First-principles data

According to r²SCAN, one fluorine atom introduced into the amorphous Ta2N structure (averaged over cells) (remark: not checked against measurements; a cell of the glass isn't fully settled; a most stable site has a host atom moved to another place, and a lower one may have been missed; a site's energy may be too low, if the glass itself settled; a learned potential made the glass) has a ZPE contribution to the solution energy at the most stable site, referenced to F2 molecules in the gas phase of 0.02 eV.
According to DD-RSH-CAM, a C atom occupying a Sb lattice site (C_Sb) in GaAlSb2 (space group P-4m2, No. 115) (chemically ordered alloy) (remark: this method missed its lab check) has a most positive stable charge of 0.00 e and a minimum stable charge q_min of -1 e.
According to LAK on r²SCAN geometries, an O atom (bonded to 2 In and 2 Zn; 3.29 Å from the defect) at an O vacancy holding one H (charge -1; as H on metal; the missing O was bonded to 2 In and 2 Zn; nearest metals Zn at 1.8 Å, In at 1.8 Å, Zn at 2.3 Å, In at 2.3 Å and Zn at 3.3 Å) in amorphous In-Zn oxide (In:Zn = 2:1) (remark: such values missed their lab check; a learned potential made the glass; the structure isn't a minimum in HSE06; it may ionize in a larger cell; metals trap two of the electrons, and in HSE06 such forms are almost never as stable as charge +1; the sign means little, as η is near 1) has a C_Q(¹⁷O) of -1.01 MHz.
According to r²SCAN, W (space group Pm-3n) (A15 structure, in tension along [100], other stresses relaxed) has a d(W–W) (most elongated W–W bond, tensile strain ε = 12.5%) of 2.841 Å.
At the harmonic transition-state theory on optB88-vdW//rev-vdW-DF2 level, the reaction Ni(CH2CHCH2)(Cp)* → Ni(cyclo[CCHCHCHCH])(CH2CHCH2)* + H* on Si-terminated NiSi2(111) precovered with 7.8 Cl per nm² (in-plane cell area 1.15 nm²) (remark: the same calculation in rev-vdW-DF2 missed its lab check on clean surfaces' barriers; the surface itself rearranges; the layer rearranges into a higher form than its reference, and a lower one may exist; a lower path may have been missed; may be too fast, as any rise to the separated fragments isn't counted) shows a log10 of the forward rate constant in s⁻¹ at 200 °C of -11.3, a log10 of the forward rate constant in s⁻¹ at 300 °C of -7.3, a log10 of the forward rate constant in s⁻¹ at 400 °C of -4.5 and a base-10 logarithm of the reaction probability per incident gas molecule at 300 °C, if not blocked by the layer of -17.4.
At the r²SCAN ΔSCF on r²SCAN+rVV10 geometries level, a C atom (in a molecule with no bond to the surface; bonded to O and 3 C; C-O 1.43 Å, C-C 1.52 to 1.53 Å; one of 3 alike) of intact adsorbed Hf(OtBu)4 on NH2- and NH-covered beta-phase Si3N4(0001) (6.0 and 6.0 per nm², respectively) (adsorbate coverage of 0.67 per nm²) (remark: its lab check passed, but had no case like this) shows a C 1s BE (vs. E_vac of the adsorbate-free surface, one-point calibration to experiment) of 291.08 eV.
According to HISS, oxygen vacancy in amorphous In–Ga–O (In:Ga = 1:1) (Δμ = 0 relative to ½O2, EF = CBM, sample 4 with 180 atoms) (remark: a learned potential made the glass; not checked against measurements) has an E_form (q = +2, most stable site) of 2.78 eV.
At the PBEsol level, the band of the symmetric Ir-C stretch of CH bonded to two C and Ir (one mode per cell) at the reacting site after the step O-H* + Ir(MeCp)(chd) → O-Ir(chd)* + MeCpH (chd = 1,3-cyclohexadiene) on α-cristobalite SiO2(101) with 4.9 single silanols per nm² (1.6 nm² cell) (remark: such values missed their lab check in r2SCAN+rVV10; the product may have lower forms) shows an ω_harm of 430 cm⁻¹.